DFT results

According to transition-state theory on r2SCAN+rVV10, the reaction O-SiH3* + H2O → O-SiH2(OH)* + H2 (co-reactant's ligand exchange; following O-H* + SiH3(NiPr2) → O-SiH3* + HNiPr2; the grafted Si is bonded to two O of the surface) on (-111) surface of monoclinic HfO2, hydroxylated with 2.3 terminal and 2.3 bridging OH per nm² (cell area 1.31 nm²) (remark: this method missed its lab check on barriers; a higher saddle may lie on the way; the barrier may be largely the molecule's release from another site) has a log10 reaction rate (s⁻¹ per free site, from the gas, 1 Torr, 400 °C) of 4.8, a log_10 k(100 °C) for barrier crossing by the adsorbed reactant (k in s⁻¹) of -0.2, a log_10 k(200 °C) for barrier crossing by the adsorbed reactant (k in s⁻¹) of 2.6, a log_10 k(300 °C) for barrier crossing by the adsorbed reactant (k in s⁻¹) of 4.5 and a log_10 k(400 °C) for barrier crossing by the adsorbed reactant (k in s⁻¹) of 5.9. According to LAK on r2SCAN geometries, an H atom (neighbours Ga at 1.58 Å (which has 3 O), Ga at 1.77 Å (4 O); nearest O at 2.30 and 2.46 Å) at an O vacancy with two H 3.8 and 4.0 Å away (charge +1; as unbonded H and H on metal; the missing O was bonded to 3 Ga; the metals nearest to the vacant site are Ga at 1.7 Å, Ga at 2.1 Å, Ga at 2.5 Å, Ga at 3.0 Å and Ga at 3.4 Å) in amorphous Ga-Zn-O with Ga:Zn = 5:1 (remark: a learned potential made the glass; this form is never the stable one in HSE06) has an A_iso(¹H) of 4.3 MHz, a smallest-magnitude eigenvalue of the ¹H hyperfine matrix of 2.3 MHz, a ¹H A-tensor principal value (middle by absolute value) of 2.5 MHz and an A_max(¹H) (hyperfine principal value of largest magnitude) of 8.0 MHz. At the harmonic transition-state theory on rev-vdW-DF2 level, the reaction CNH2* → NH2* + C* on Si/Ti-terminated Ti5Si3(0001) (remark: this method missed its lab check on barriers; the program warned about an electronic state; a lower path, on which other bonds change too, may exist) shows a base-10 logarithm of the forward reaction rate constant in s⁻¹ at 200 °C of 1.5, a base-10 logarithm of the forward reaction rate constant in s⁻¹ at 300 °C of 3.6 and a base-10 logarithm of the forward reaction rate constant in s⁻¹ at 400 °C of 5.1. At the PBEsol on HSE06 geometries level, F on C's site next to P on C's site in 4H-SiC in P63mc (4H polytype, charge +1, spin 1/2, on the quasi-cubic site of C and the quasi-cubic site of C, about C1 symmetry, nucleus: Si with 3 C at 1.86 to 1.88 Å, with the most spin) shows a net unpaired spin inside the atomic Voronoi polyhedron of 0.335 electrons. According to ωB97M-V//r2SCAN+rVV10, the reaction O-H* + In(NMe2)3 → O-In(NMe2)2* + HNMe2 (first ligand exchange) on hydroxylated beta-Ga2O3 (010) surface with 5.8 terminal and 5.8 bridging OH groups per square nanometre (1.37 nm² supercell) (remark: r2SCAN+rVV10 missed its lab check on barriers; a barrierless path may exist) has a transition-state energy relative to the separated reactants of -1.71 eV and a barrier for the back reaction of the adsorbed products of 0.03 eV. At the r²SCAN level, a Ga atom (bonded to 5 O; 3.55 Å from the defect) at an O vacancy (charge +2; the missing O was bonded to 2 In and 1 Ga; nearest metals In at 1.9 Å, In at 2.3 Å, Ga at 2.6 Å, Ga at 3.1 Å and In at 3.2 Å) in amorphous In-Ga-O with In:Ga = 1:1 (remark: such values missed their lab check; a learned potential made the glass) shows a ⁷¹Ga quadrupole coupling C_Q (eQV_zz/h) of -19.2 MHz and an electric field gradient asymmetry parameter of 0.71. According to ωB97M-V/SMD//B3LYP-D4, the wet-etch step in which aqueous NH2OH, reacting through its O, breaks the Si-O bond of SiF3-OSiH3 (cluster model for SiO2) (microsolvated by 3 extra waters, 1 mol/L etchant, associative route) (remark: this method missed its lab check; in ωB97M-V/SMD it lies below a neighboring minimum, so is no barrier from that side) has a ΔG(TS4) vs. separated reactants (2 H transfers, 25 °C) of 16.6 kJ mol⁻¹ and a ΔG‡ of TS5 measured from the separated reactants (H-transfer step, 25 °C) of 14.1 kJ mol⁻¹. According to r2SCAN on HSE06 geometries, Ge on Ga's site next to Mn on Ga's site in wurtzite GaN in P63mc (charge 0, spin 5/2, about C1 symmetry, nucleus: Ge with 4 N at 1.83 to 1.89 Å, part of the defect, 3.21 Å from the atom with the most spin) has a ⁷³Ge NQCC (eQV_zz/h) of 16.1 MHz and a net unpaired spin inside the atomic Voronoi polyhedron of 0.013 electrons.